Simulation summary

Calculations on Cd4ZnO5 in R-3m (+0.8% biaxial strain in the (0001) plane) with DFT-PBEsol yield a (0001) out-of-plane strain of -0.835 %.

With PBE+D3(BJ), we obtain for TiMoSe2Te2 in P-6m2 (ε_biax = +0.8% in the (0001) plane) a (0001) out-of-plane strain of -0.384 %.

With DFT-PBE, we obtain for Li2Fe3TeO8 in P63mc (+0.75% biaxial strain in the (0001) plane) a (0001) out-of-plane strain of -0.481 %.

With DFT-PBEsol, we obtain for CaCdZnSb2 in P3m1 (ε_biax = -2% in the (0001) plane) a (0001) out-of-plane strain of 1.596 %.